Relaxed structures from a DFT study of Cu on Ga's site at the As core of the perfect 60° dislocation in GaAs (F-43m)

They can include metastable forms and reference structures, such as a clean host or a free molecule. Learned potentials proposed many of the starting structures, and made any amorphous part.

The defect in the dipole's cell (As288CuGa287), relaxed in r2SCAN:
576
Lattice="18.9511 -19.7375 -0.8986 22.6495 19.7375 0.508 0 0 16.0337" pbc="T T T"
As 24.822 -0.435 -0.228
As 23.009 -3.709 0.008
Ga 18.327 -2.879 -0.01
Ga 25.316 -2.872 0.013
Ga 23.177 -6.173 0.137
As 16.089 -3.751 0.071
As 20.653 -16.862 0.217
Ga 23.036 -16.034 0.218
As 23.194 -13.564 0.239
As 25.607 -10.276 0.23
Ga 20.926 -9.454 0.22
As 20.87 -6.993 0.156
As 27.957 -6.919 0.205
Ga 16.256 -6.191 0.214
As 30.338 -3.434 0.19
Ga 16.126 -16.033 0.271
As 16.276 -13.579 0.326
Ga 25.558 -12.769 0.255
Ga 18.581 -12.741 0.266
As 18.621 -10.285 0.262
Ga 27.953 -9.439 0.27
Ga 30.3 -5.99 0.273
Ga 14.06 -9.469 0.383
As 13.997 -7.047 0.386
Ga 11.599 -3.025 0.366
As 11.14 -0.641 0.382
As 11.774 -10.272 0.513
Ga 32.881 -2.737 0.497
Ga 9.456 -6.311 0.582
As 7.162 -7.061 0.73
As 40.437 -0.436 0.67
As 33.506 -0.316 0.74
Ga 35.918 0.45 0.697
As 9.425 -3.945 0.782
As 36.463 2.874 0.84
Ga 5.302 -2.894 0.952
Ga 32.14 3.971 1.01
Ga 34.44 7.058 0.963
As 5.744 -0.463 1.098
Ga 8.177 0.285 1.128
Ga 1.211 0.438 1.06
As 29.904 3.11 1.145
As 32.131 6.359 1.062
As 8.838 2.725 1.156
Ga 27.561 7.069 1.242
Ga 29.813 10.276 1.162
Ga 11.361 3.452 1.268
As 11.319 6.005 1.252
Ga 13.654 6.927 1.328
As 13.659 9.449 1.276
As 27.522 9.487 1.26
Ga 25.342 13.584 1.349
Ga 25.445 3.739 1.415
As 18.407 6.154 1.409
As 25.313 6.183 1.356
Ga 20.712 6.983 1.405
As 20.672 9.445 1.38
Ga 16.004 10.275 1.351
Ga 22.977 10.279 1.356
As 23.035 12.737 1.387
As 16.068 12.764 1.357
Ga 18.429 13.56 1.401
As 14.447 -0.535 1.531
As 16.254 2.838 1.462
As 23.21 2.857 1.506
Ga 18.556 3.688 1.491
As 18.633 16.025 1.464
As 25.587 16.03 1.461
Ga 21.013 16.864 1.475
As 21.362 -0.442 1.748
Ga 16.675 0.389 1.662
Ga 23.618 0.419 1.733
As 28.275 -0.358 1.777
As 19.509 -3.718 2.017
Ga 14.905 -2.923 2.049
Ga 21.786 -2.883 1.983
As 26.602 -3.657 2.062
Ga 28.948 -2.771 2.122
Ga 30.271 0.904 2.068
Ga 19.544 -16.025 2.228
Ga 22.043 -12.738 2.243
As 22.093 -10.271 2.226
Ga 24.423 -9.455 2.224
As 17.414 -7.013 2.216
As 24.387 -6.978 2.158
Ga 19.693 -6.172 2.152
Ga 26.714 -6.137 2.185
As 17.205 -16.882 2.262
As 19.712 -13.566 2.263
Ga 15.181 -12.727 2.344
As 29.12 -10.315 2.294
Ga 17.48 -9.459 2.271
As 31.478 -6.884 2.309
As 15.195 -10.292 2.368
Ga 12.842 -6.251 2.406
As 12.709 -3.836 2.369
Ga 10.621 -9.485 2.536
Ga 33.857 -6.119 2.456
As 34.021 -3.635 2.508
As 10.575 -7.08 2.581
Ga 36.46 -2.859 2.574
Cu 8.48 -3.066 2.729
As 36.976 -0.428 2.69
Ga 39.361 0.422 2.682
Ga 6.046 -6.243 2.756
Ga 32.573 0.731 2.788
As 6.309 -3.859 2.94
Ga 35.463 3.796 2.864
As 35.537 6.219 2.943
As 33.174 3.086 2.982
As 9.115 -0.814 3.129
As 2.287 -0.42 3.055
Ga 4.672 0.418 3.091
As 5.218 2.852 3.116
Ga 7.668 3.616 3.147
Ga 30.996 7.115 3.089
As 30.959 9.516 3.147
Ga 28.761 3.903 3.167
As 7.765 6.111 3.165
As 28.718 6.309 3.23
Ga 10.143 6.893 3.235
As 12.68 2.723 3.308
Ga 12.489 10.322 3.259
Ga 26.387 10.283 3.282
As 26.406 12.711 3.338
Ga 13.17 0.258 3.418
As 26.598 2.911 3.425
Ga 14.995 3.647 3.423
As 14.884 6.131 3.356
As 21.879 6.154 3.415
Ga 17.21 6.971 3.4
Ga 24.157 6.997 3.365
As 17.183 9.448 3.364
As 24.106 9.443 3.353
Ga 19.512 10.266 3.384
As 19.577 12.732 3.403
Ga 21.908 13.565 3.4
As 19.763 2.855 3.522
Ga 22.037 3.699 3.494
As 22.119 16.021 3.466
Ga 24.463 16.882 3.451
As 17.895 -0.445 3.716
Ga 20.155 0.408 3.711
Ga 27.043 0.496 3.728
As 24.822 -0.435 3.781
As 23.01 -3.71 4.016
Ga 18.316 -2.88 3.995
Ga 25.317 -2.871 4.022
Ga 23.177 -6.173 4.146
As 16.074 -3.755 4.072
As 20.654 -16.864 4.223
Ga 23.037 -16.032 4.219
As 23.194 -13.563 4.246
As 25.608 -10.275 4.238
Ga 20.927 -9.455 4.228
As 20.87 -6.994 4.164
As 27.958 -6.919 4.214
Ga 16.257 -6.194 4.217
As 30.339 -3.433 4.199
Ga 16.127 -16.035 4.279
As 16.277 -13.58 4.333
Ga 25.558 -12.768 4.262
Ga 18.582 -12.742 4.274
As 18.622 -10.286 4.27
Ga 27.954 -9.439 4.279
Ga 30.301 -5.99 4.282
Ga 14.063 -9.479 4.386
As 14.001 -7.057 4.38
Ga 11.581 -2.958 4.358
As 11.172 -0.576 4.415
As 11.773 -10.273 4.508
Ga 32.882 -2.737 4.506
Ga 9.412 -6.273 4.589
As 7.143 -7.068 4.743
As 9.346 -3.861 4.738
As 40.436 -0.436 4.677
As 33.506 -0.316 4.748
Ga 35.918 0.449 4.705
As 36.463 2.873 4.847
Ga 5.207 -2.894 4.878
Ga 8.173 0.32 5.038
Ga 32.14 3.969 5.018
Ga 34.439 7.055 4.965
As 5.74 -0.47 5.083
Ga 1.211 0.437 5.062
As 32.13 6.357 5.07
As 8.836 2.745 5.157
As 29.904 3.109 5.154
Ga 29.813 10.267 5.179
Ga 11.359 3.455 5.274
As 11.32 6.008 5.26
Ga 13.653 6.928 5.336
Ga 27.561 7.069 5.253
As 13.659 9.45 5.285
As 27.519 9.487 5.272
Ga 25.444 3.738 5.424
As 18.405 6.152 5.418
As 25.312 6.182 5.365
Ga 20.71 6.98 5.415
As 20.668 9.442 5.389
Ga 16.004 10.275 5.359
Ga 22.972 10.276 5.365
As 23.025 12.732 5.397
As 16.067 12.763 5.365
Ga 18.428 13.56 5.409
Ga 25.329 13.58 5.358
As 25.523 16.028 5.44
As 14.45 -0.531 5.547
As 16.253 2.834 5.471
As 23.209 2.857 5.514
Ga 18.554 3.685 5.501
As 18.632 16.024 5.471
Ga 21.012 16.864 5.479
Ga 16.68 0.385 5.68
Ga 23.617 0.418 5.741
As 21.361 -0.443 5.757
As 28.275 -0.358 5.786
As 19.506 -3.719 6.019
Ga 14.876 -2.925 6.037
Ga 21.785 -2.884 5.988
As 26.603 -3.657 6.07
Ga 28.95 -2.771 6.131
Ga 30.271 0.903 6.077
Ga 19.545 -16.026 6.234
As 22.094 -10.272 6.235
Ga 24.423 -9.455 6.232
As 17.413 -7.014 6.222
As 24.387 -6.978 6.166
Ga 19.692 -6.174 6.159
Ga 26.715 -6.137 6.193
As 17.206 -16.883 6.27
As 19.713 -13.567 6.271
Ga 22.044 -12.738 6.25
As 29.12 -10.315 6.303
Ga 17.481 -9.461 6.278
As 31.478 -6.884 6.317
Ga 15.182 -12.729 6.351
As 15.196 -10.294 6.374
Ga 12.856 -6.273 6.398
As 12.674 -3.869 6.356
Ga 10.615 -9.49 6.521
Ga 33.857 -6.12 6.465
As 34.022 -3.635 6.517
As 10.577 -7.078 6.564
Ga 36.461 -2.859 6.582
As 36.976 -0.428 6.698
Ga 39.361 0.421 6.69
Ga 6.067 -6.21 6.772
Ga 8.425 -3.053 6.839
Ga 32.574 0.73 6.796
As 6.136 -3.779 6.903
Ga 35.464 3.795 6.87
As 35.538 6.219 6.946
As 33.174 3.086 6.99
As 9.044 -0.697 7.116
As 2.286 -0.42 7.059
Ga 4.673 0.42 7.077
As 5.217 2.854 7.119
Ga 30.996 7.108 7.1
Ga 7.662 3.621 7.151
Ga 28.761 3.9 7.176
As 7.763 6.114 7.173
As 28.717 6.306 7.239
Ga 10.142 6.893 7.243
As 30.959 9.508 7.16
As 12.666 2.71 7.316
Ga 12.489 10.322 7.268
Ga 26.391 10.3 7.292
As 26.42 12.735 7.346
Ga 13.133 0.239 7.423
As 26.597 2.91 7.434
Ga 14.987 3.637 7.432
As 14.879 6.124 7.364
As 21.881 6.157 7.424
Ga 17.206 6.967 7.408
Ga 24.16 7.003 7.373
As 17.18 9.445 7.373
As 24.111 9.451 7.362
Ga 19.508 10.264 7.393
As 19.572 12.73 7.412
Ga 21.902 13.563 7.41
As 19.764 2.855 7.531
Ga 22.038 3.701 7.503
As 22.108 16.021 7.475
Ga 24.448 16.886 7.456
As 17.898 -0.445 7.729
Ga 20.158 0.408 7.722
Ga 27.043 0.495 7.737
As 24.822 -0.435 7.789
As 23.009 -3.711 8.022
Ga 18.308 -2.882 7.99
Ga 25.316 -2.872 8.029
As 16.059 -3.754 8.065
As 20.653 -16.864 8.231
Ga 23.035 -16.034 8.227
As 25.607 -10.274 8.248
Ga 20.927 -9.456 8.236
As 20.87 -6.995 8.172
As 27.958 -6.919 8.223
Ga 16.254 -6.193 8.22
Ga 23.177 -6.174 8.154
As 30.34 -3.433 8.208
Ga 16.129 -16.036 8.287
As 16.277 -13.581 8.342
As 23.194 -13.564 8.255
Ga 25.556 -12.766 8.271
Ga 18.583 -12.744 8.282
As 18.622 -10.287 8.278
Ga 27.954 -9.438 8.288
Ga 30.301 -5.99 8.291
Ga 14.063 -9.482 8.391
As 13.998 -7.06 8.388
Ga 11.636 -3.017 8.407
As 11.136 -0.644 8.407
As 11.772 -10.269 8.504
Ga 32.885 -2.737 8.515
Ga 9.462 -6.363 8.623
As 7.155 -7.054 8.748
As 40.437 -0.436 8.686
Ga 35.92 0.449 8.714
As 9.467 -3.982 8.766
As 33.508 -0.316 8.757
Ga 5.158 -2.855 8.927
As 36.464 2.874 8.855
Ga 32.141 3.967 9.027
Ga 34.438 7.058 8.966
As 5.712 -0.44 9.102
Ga 8.135 0.346 9.1
Ga 1.212 0.437 9.069
As 32.132 6.355 9.08
As 8.826 2.755 9.167
As 29.904 3.108 9.162
Ga 29.811 10.276 9.186
Ga 11.359 3.454 9.286
As 11.317 6.006 9.269
Ga 13.652 6.925 9.345
Ga 27.561 7.071 9.261
As 13.658 9.448 9.293
As 27.52 9.49 9.279
Ga 25.445 3.739 9.432
As 18.405 6.152 9.426
As 25.313 6.184 9.373
Ga 20.71 6.981 9.423
As 20.668 9.442 9.397
Ga 16.003 10.273 9.368
Ga 22.972 10.278 9.373
As 23.026 12.735 9.405
As 16.066 12.762 9.375
Ga 18.427 13.559 9.419
Ga 25.329 13.585 9.367
As 16.252 2.836 9.479
As 23.21 2.857 9.523
Ga 18.554 3.686 9.509
As 18.631 16.023 9.481
As 25.497 16.037 9.456
Ga 21.008 16.865 9.491
As 14.441 -0.539 9.552
Ga 16.67 0.387 9.684
As 21.362 -0.442 9.767
As 28.275 -0.358 9.794
Ga 23.618 0.418 9.75
As 19.5 -3.718 10.021
Ga 21.781 -2.884 9.992
As 26.601 -3.657 10.078
Ga 14.927 -2.924 10.067
Ga 28.949 -2.771 10.139
Ga 30.272 0.902 10.084
Ga 19.545 -16.028 10.245
As 22.093 -10.273 10.245
Ga 24.423 -9.456 10.242
As 17.41 -7.012 10.228
As 24.386 -6.979 10.176
Ga 19.69 -6.172 10.165
Ga 26.714 -6.137 10.202
As 17.206 -16.883 10.28
As 19.712 -13.568 10.281
Ga 22.044 -12.741 10.261
As 29.119 -10.315 10.311
Ga 17.479 -9.459 10.284
As 31.478 -6.884 10.326
Ga 15.181 -12.728 10.359
As 15.194 -10.294 10.382
Ga 12.867 -6.267 10.414
As 12.749 -3.856 10.387
Ga 10.636 -9.522 10.543
Ga 33.857 -6.119 10.474
As 34.025 -3.635 10.527
As 10.61 -7.125 10.593
Ga 36.466 -2.858 10.595
As 36.978 -0.427 10.708
Ga 39.364 0.421 10.701
Ga 6.073 -6.209 10.779
Ga 8.453 -3.082 10.801
Ga 32.574 0.73 10.804
As 6.158 -3.779 10.896
Ga 35.463 3.798 10.876
As 33.175 3.085 10.999
As 35.536 6.223 10.951
As 9.048 -0.72 11.12
As 2.278 -0.417 11.073
Ga 4.657 0.434 11.106
As 5.212 2.862 11.134
Ga 30.996 7.113 11.107
Ga 7.657 3.626 11.166
Ga 28.761 3.901 11.184
As 7.762 6.116 11.184
As 28.718 6.308 11.246
As 30.963 9.513 11.164
As 12.669 2.707 11.326
Ga 10.141 6.893 11.253
Ga 12.489 10.322 11.277
Ga 26.393 10.303 11.3
Ga 13.143 0.236 11.439
As 26.598 2.911 11.442
Ga 14.988 3.638 11.441
As 14.879 6.124 11.373
As 21.882 6.159 11.432
Ga 17.206 6.967 11.417
Ga 24.161 7.005 11.382
As 17.18 9.445 11.381
As 24.112 9.454 11.369
Ga 19.509 10.264 11.401
As 19.573 12.73 11.421
As 26.425 12.738 11.352
Ga 21.902 13.563 11.419
As 19.765 2.858 11.538
Ga 22.039 3.703 11.511
As 22.104 16.021 11.49
Ga 24.438 16.89 11.478
As 17.897 -0.445 11.733
Ga 20.156 0.411 11.729
Ga 27.043 0.495 11.745
As 24.822 -0.435 11.798
As 23.005 -3.71 12.029
Ga 18.33 -2.88 12.01
Ga 25.314 -2.872 12.036
As 16.095 -3.754 12.09
As 20.653 -16.865 12.244
Ga 23.035 -16.035 12.246
Ga 20.924 -9.455 12.244
As 20.866 -6.993 12.18
As 27.957 -6.92 12.231
Ga 16.262 -6.194 12.235
Ga 23.174 -6.173 12.161
As 30.339 -3.434 12.216
Ga 16.127 -16.033 12.297
As 23.194 -13.566 12.268
Ga 25.557 -12.77 12.285
Ga 18.58 -12.741 12.291
As 18.619 -10.284 12.286
As 25.607 -10.277 12.258
Ga 27.953 -9.439 12.297
Ga 30.3 -5.99 12.299
As 16.274 -13.578 12.352
Ga 14.067 -9.48 12.403
As 14.008 -7.059 12.402
Ga 11.654 -3.021 12.413
As 11.141 -0.648 12.412
As 11.782 -10.285 12.528
Ga 32.882 -2.737 12.523
Ga 9.475 -6.377 12.628
As 9.487 -3.996 12.732
As 40.438 -0.435 12.699
Ga 35.919 0.453 12.722
As 7.162 -7.055 12.754
As 33.507 -0.315 12.765
Ga 5.186 -2.86 12.934
As 36.462 2.878 12.864
Ga 32.14 3.968 13.034
Ga 34.444 7.047 12.982
As 5.719 -0.443 13.111
Ga 8.144 0.331 13.111
Ga 1.212 0.436 13.088
As 32.132 6.356 13.086
As 8.828 2.746 13.172
As 29.904 3.108 13.17
Ga 29.814 10.277 13.191
Ga 11.36 3.454 13.293
As 11.317 6.006 13.277
Ga 27.562 7.072 13.268
As 13.659 9.448 13.302
As 27.522 9.491 13.286
Ga 25.445 3.74 13.44
As 18.406 6.154 13.434
As 25.314 6.185 13.381
Ga 13.653 6.926 13.353
Ga 20.712 6.982 13.431
As 20.67 9.444 13.405
Ga 16.004 10.274 13.377
Ga 22.974 10.28 13.381
As 23.03 12.736 13.412
As 16.068 12.763 13.383
Ga 18.429 13.56 13.429
Ga 25.335 13.585 13.374
As 16.253 2.837 13.487
As 23.21 2.859 13.531
Ga 18.555 3.688 13.517
As 18.639 16.024 13.495
As 25.519 16.036 13.465
Ga 21.021 16.864 13.512
As 14.446 -0.539 13.563
Ga 16.674 0.389 13.69
As 21.362 -0.442 13.773
As 28.275 -0.358 13.802
Ga 23.618 0.42 13.758
As 19.511 -3.717 14.041
Ga 21.788 -2.883 14.006
As 26.6 -3.657 14.086
Ga 14.931 -2.926 14.076
Ga 28.947 -2.771 14.147
Ga 30.271 0.902 14.093
Ga 24.422 -9.454 14.25
As 17.413 -7.012 14.244
As 24.385 -6.977 14.183
Ga 19.692 -6.172 14.177
Ga 26.713 -6.137 14.21
As 17.204 -16.881 14.288
Ga 19.543 -16.024 14.254
As 19.711 -13.565 14.289
Ga 22.042 -12.738 14.27
As 22.091 -10.271 14.252
As 29.119 -10.317 14.32
Ga 17.479 -9.458 14.296
As 31.478 -6.884 14.334
Ga 15.18 -12.724 14.371
As 15.193 -10.289 14.398
Ga 12.863 -6.262 14.422
As 12.753 -3.851 14.399
Ga 33.856 -6.12 14.482
As 34.021 -3.635 14.534
Ga 10.635 -9.516 14.557
As 10.608 -7.121 14.608
Ga 36.46 -2.858 14.601
As 36.975 -0.426 14.715
Ga 39.36 0.423 14.71
Ga 6.079 -6.216 14.787
Ga 8.514 -3.118 14.785
Ga 32.574 0.731 14.813
As 6.2 -3.788 14.903
Ga 35.463 3.797 14.89
As 33.173 3.087 15.008
As 35.536 6.221 14.97
As 9.049 -0.733 15.132
As 2.291 -0.419 15.088
Ga 4.674 0.415 15.128
As 5.216 2.849 15.147
Ga 30.997 7.112 15.113
Ga 7.664 3.606 15.18
Ga 28.761 3.901 15.192
As 7.765 6.104 15.195
As 30.965 9.512 15.17
As 12.67 2.712 15.333
As 28.718 6.307 15.254
Ga 10.142 6.89 15.262
Ga 12.488 10.321 15.285
Ga 26.394 10.302 15.308
Ga 13.139 0.24 15.442
Ga 14.989 3.64 15.448
As 14.881 6.127 15.381
As 21.883 6.159 15.44
Ga 17.208 6.969 15.425
Ga 24.161 7.004 15.39
As 17.182 9.447 15.39
As 24.113 9.453 15.377
Ga 19.512 10.266 15.41
As 19.578 12.732 15.429
As 26.429 12.736 15.359
Ga 21.909 13.565 15.428
As 19.766 2.858 15.546
As 26.598 2.911 15.45
Ga 22.039 3.703 15.52
As 22.136 16.022 15.507
Ga 24.488 16.883 15.503
As 17.899 -0.444 15.74
Ga 20.158 0.411 15.736
Ga 27.043 0.496 15.754
